Ni2Cu2Ge (P-3m1)
functional: DFT (PBEsol)
K_0: 156 GPa

Zn3S2Te (#44)
functional: Stillinger-Weber (force field)
K_0: 88 GPa